Calculated properties

AlB2-type gadolinium diboride by TASK -> magnetic moment 2.53 μ_B/atom